wurtzite CdSe (#186), uniaxially strained by +1.5% along [11-20] / Stillinger-Weber (force field) (remark: without LO-TO splitting) / highest-frequency Γ mode without LO–TO splitting 258 cm-1